First-principles data

r2SCAN+rVV10 run on Pca2₁ ZrO₂ with 6.25% Ga on cation sites, compensated by vacancies on 1.56% of O sites, zero pressure, one Zr₃₀Ga₂O₆₃ SQS finished: ⟨ε^S⟩, static relative permittivity = 28.3, static dielectric constant along the long a axis at fixed strain = 21.2, static dielectric tensor component ε22 at constant strain = 27.8, εcc(0) at fixed strain, c being the polar axis = 35.9
LDA run on Er-doped m-ZrO₂ (P21/c), 6.25 cat% Er, with 1.56% compensating O vacancies, zero pressure, one Zr₃₀Er₂O₆₃ SQS finished: ⟨ε^S⟩, static relative permittivity = 19.0, lowest principal low-frequency permittivity at constant strain, electronic plus ionic = 16.0, intermediate principal static κ at fixed strain = 19.6, maximum principal value of the clamped static dielectric tensor (constant strain) = 21.4